Simulation summary

r2SCAN-D4//ωB97X-D3(BJ) predicts that the gas-phase dissociation Ge(CH2SiMe3)Cl3 → Ge(CH2SiMe3)Cl2 + Cl (remark: not checked against measurements) has a 0 K bond dissociation energy of 3.91 eV. PBE0-D3(BJ)//ωB97X-D3(BJ) gives the gas-phase dissociation SiFI → SiF + I (remark: not checked against measurements) a 0 K bond dissociation energy of 3.12 eV. r2SCAN-D4//ωB97X-D3(BJ) predicts that gas-phase ZrCl2I fragmenting into ZrCl2 and atomic iodine (remark: not checked against measurements) has a 0 K bond dissociation energy of 3.80 eV. ωB97M-V//ωB97X-D3(BJ) gives the gas-phase dissociation CH2OMe → HCHO + CH3 (parent molecule: methoxymethyl radical) (remark: not checked against measurements) a 0 K bond dissociation energy of 0.39 eV. CCSD(T)//ωB97X-D3(BJ) gives gas-phase InCl(OH2) fragmenting into In(OH2) and atomic chlorine (remark: not checked against measurements) a 0 K bond dissociation energy of 4.59 eV. B2GP-PLYP-D3(BJ)//ωB97X-D3(BJ) gives gas-phase HfHCl2 fragmenting into HfCl2 and atomic hydrogen (remark: not checked against measurements; spin-contaminated) a 0 K bond dissociation energy of 2.97 eV. r2SCAN-D4//ωB97X-D3(BJ) gives the gas-phase dissociation CoOCl2 → CoCl2 + O (remark: not checked against measurements) a 0 K bond dissociation energy of 2.88 eV. PBE0-D3(BJ)//ωB97X-D3(BJ) predicts that the gas-phase dissociation MoCl3Br2 → MoCl3Br + Br (remark: not checked against measurements) has a 0 K bond dissociation energy of 1.27 eV. B2GP-PLYP-D3(BJ)//ωB97X-D3(BJ) gives the gas-phase dissociation VO(OMe)3 → V(OMe)3 + O (remark: not checked against measurements) a 0 K bond dissociation energy of 6.98 eV. PBE0-D3(BJ)//ωB97X-D3(BJ) predicts that the gas-phase dissociation SnMe(NH2)3 → Sn(NH2)3 + CH3 (remark: not checked against measurements) has a 0 K bond dissociation energy of 2.66 eV. B2GP-PLYP-D3(BJ)//ωB97X-D3(BJ) gives gas-phase MoF5(SH) fragmenting into MoF4(SH) and atomic fluorine (remark: not checked against measurements) a 0 K bond dissociation energy of 3.14 eV. r2SCAN-D4//ωB97X-D3(BJ) gives the gas-phase dissociation 1,3,5-C6H3F3 → C6H2F3 (SMILES Fc1[c]c(F)cc(F)c1) + H (parent molecule: 1,3,5-trifluorobenzene) (remark: not checked against measurements) a 0 K bond dissociation energy of 4.85 eV. PBE0-D3(BJ)//ωB97X-D3(BJ) predicts that gas-phase PCl2(SH) fragmenting into PCl(SH) and atomic chlorine (remark: not checked against measurements) has a 0 K bond dissociation energy of 3.22 eV. ωB97M-V//ωB97X-D3(BJ) predicts that the gas-phase dissociation GeCl(OH)3 → GeCl(OH)2 + OH (remark: not checked against measurements) has a 0 K bond dissociation energy of 4.30 eV. r2SCAN-D4//ωB97X-D3(BJ) gives the gas-phase dissociation NiCp2 → NiCp + Cp (remark: not checked against measurements) a 0 K bond dissociation energy of 3.81 eV. r2SCAN-D4//ωB97X-D3(BJ) predicts that the gas-phase dissociation Ru(allyl)Cl(CO)2 → Ru(allyl)Cl(CO) + CO (remark: not checked against measurements) has a 0 K bond dissociation energy of 1.34 eV. r2SCAN-D4//ωB97X-D3(BJ) gives the gas-phase dissociation SbO2 → SbO + O (remark: not checked against measurements) a 0 K bond dissociation energy of 3.27 eV. ωB97M-V//ωB97X-D3(BJ) predicts that the gas-phase dissociation WCl5(NCMe) → WCl4(NCMe) + Cl (NCMe: acetonitrile) (remark: not checked against measurements) has a 0 K bond dissociation energy of 2.45 eV. B2GP-PLYP-D3(BJ)//ωB97X-D3(BJ) predicts that the gas-phase dissociation ZrCl(OMe)2 → ZrCl(OMe) + OCH3 (remark: not checked against measurements; a ground state's spin is unsure) has a 0 K bond dissociation energy of 5.31 eV. PBE0-D3(BJ)//ωB97X-D3(BJ) gives the gas-phase dissociation ZnEt(tBu) → ZnEt + tBu (remark: not checked against measurements) a 0 K bond dissociation energy of 2.29 eV. ωB97M-V//ωB97X-D3(BJ) gives the gas-phase dissociation Os(OH) → Os + OH (remark: not checked against measurements; includes a large, rough spin-orbit shift) a 0 K bond dissociation energy of 3.56 eV. CCSD(T)//ωB97X-D3(BJ) predicts that the gas-phase dissociation P(tBu)Cl2 → PCl2 + tBu (remark: not checked against measurements) has a 0 K bond dissociation energy of 2.85 eV. ωB97M-V//ωB97X-D3(BJ) gives the gas-phase dissociation IrCp(CO)(PH3) → Ir(CO)(PH3) + Cp (remark: not checked against measurements) a 0 K bond dissociation energy of 3.82 eV. PBE0-D3(BJ)//ωB97X-D3(BJ) gives the gas-phase dissociation HfF2(NMe2)2 → HfF2(NMe2) + NMe2 (remark: not checked against measurements) a 0 K bond dissociation energy of 3.87 eV. r2SCAN-D4//ωB97X-D3(BJ) gives the gas-phase dissociation Sn(NEtMe) → Sn + NEtMe (remark: not checked against measurements; an atom's spin-orbit lowering may be too small) a 0 K bond dissociation energy of 2.40 eV. r2SCAN-D4//ωB97X-D3(BJ) predicts that the gas-phase dissociation Et2O → CH3CH2OCH2CH2 + H (parent molecule: diethyl ether) (remark: not checked against measurements) has a 0 K bond dissociation energy of 4.09 eV. B2GP-PLYP-D3(BJ)//ωB97X-D3(BJ) predicts that the gas-phase dissociation GeMe3(SiCl3) → GeMe2(SiCl3) + CH3 (remark: not checked against measurements) has a 0 K bond dissociation energy of 3.30 eV. ωB97M-V//ωB97X-D3(BJ) gives the gas-phase dissociation In(MeCp) → In + MeCp (remark: not checked against measurements) a 0 K bond dissociation energy of 3.04 eV. PBE0-D3(BJ)//ωB97X-D3(BJ) gives the gas-phase dissociation ZnF(acac) → ZnF + acac (acac: acetylacetonato) (remark: not checked against measurements) a 0 K bond dissociation energy of 3.98 eV. CCSD(T)//ωB97X-D3(BJ) gives gas-phase MoO2F fragmenting into MoO2 and atomic fluorine (remark: not checked against measurements; some of this molecule's thresholds have a large triples correction) a 0 K bond dissociation energy of 5.91 eV. ωB97M-V//ωB97X-D3(BJ) gives the gas-phase dissociation TaMeCl → TaCl + CH3 (remark: not checked against measurements; includes a large, rough spin-orbit shift; a ground state's spin is unsure) a 0 K bond dissociation energy of 2.88 eV. r2SCAN-D4//ωB97X-D3(BJ) predicts that the gas-phase dissociation MnS → Mn + S (remark: not checked against measurements) has a 0 K bond dissociation energy of 3.77 eV.